Simulation summary

cubic C (carbon) (Fd-3m), F interstitial defect (F_i), charge state -1, free-carrier scattering neglected, defect concentration 1 × 10²⁰ cm⁻³
functional: HSE06 (partly with r²SCAN force constants) + T-matrix and Boltzmann transport
remark: the same calculation in r2SCAN missed its lab check on dopants that give free carriers; may not be converged in the phonon mesh; from a small supercell, whose images affect the defect strongly; rough, as an atom is too loosely held to be harmonic
thermal conductivity (lattice part, 200 K): 1700 W/m-K
thermal conductivity (lattice part, 400 K): 767 W/m-K
thermal conductivity (lattice part, 600 K): 574 W/m-K

zincblende zinc selenide, H interstitial defect (H_i), charge state +1, free-carrier scattering neglected, defect concentration 1 × 10²⁰ cm⁻³
functional: HSE06 (partly with r²SCAN force constants) + T-matrix and Boltzmann transport
remark: the same calculation in r2SCAN missed its lab check on dopants that give free carriers; the defect's scattering is probably a little low; rough, as an atom is too loosely held to be harmonic
thermal conductivity (lattice part, 200 K): 13.3 W/m-K
thermal conductivity (lattice part, 400 K): 7.83 W/m-K
thermal conductivity (lattice part, 600 K): 5.42 W/m-K

bixbyite indium oxide (Ia-3), Au-on-In substitution (Au_In), In(S6) site, charge q = 0, n_def = 1e20 cm⁻³
functional: HSE06 (partly with r²SCAN force constants) + T-matrix and Boltzmann transport
remark: the same calculation in r2SCAN missed its lab check
thermal conductivity (lattice part, 200 K): 18.2 W/m-K
thermal conductivity (lattice part, 400 K): 8.53 W/m-K
thermal conductivity (lattice part, 600 K): 5.87 W/m-K

rhombohedral ZnInGaO4 (indium gallium zinc oxide) (R3m), Pb-on-Zn substitution (Pb_Zn), orientationally averaged, ordered configuration, 1×10²⁰ cm⁻³ defects in the +2 charge state, without scattering by free carriers
functional: r²SCAN + T-matrix and Boltzmann transport
remark: this method missed its lab check on dopants that give free carriers; the defect's scattering is probably a little low; the real, disordered material conducts heat much less well
thermal conductivity (lattice part, 200 K): 25.0 W/m-K
thermal conductivity (lattice part, 400 K): 12.4 W/m-K
thermal conductivity (lattice part, 600 K): 8.36 W/m-K

4H-silicon carbide (P63mc), Cl interstitial defect (Cl_i), polytype 4H, defect charge +1, defect conc. 1E20/cm3, excl. free-carrier scattering, directional avg.
functional: r²SCAN + T-matrix and Boltzmann transport
remark: this method missed its lab check on dopants that give free carriers; the defect's scattering is probably a little low
thermal conductivity (lattice part, 200 K): 378 W/m-K
thermal conductivity (lattice part, 400 K): 150 W/m-K
thermal conductivity (lattice part, 600 K): 100 W/m-K

sphalerite zinc telluride, Ga-on-Zn substitution (Ga_Zn), charge state +1, free-carrier scattering neglected, defect concentration 1 × 10²⁰ cm⁻³
functional: HSE06 (partly with r²SCAN force constants) + T-matrix and Boltzmann transport
remark: the same calculation in r2SCAN missed its lab check on dopants that give free carriers; the defect's scattering is probably a little low
thermal conductivity (lattice part, 200 K): 26.6 W/m-K
thermal conductivity (lattice part, 400 K): 12.0 W/m-K
thermal conductivity (lattice part, 600 K): 7.23 W/m-K